* AcZnAsO in #129, (101) slab, 7.6 Å slab: DFT-PBEsol ionisation energy 4.3 eV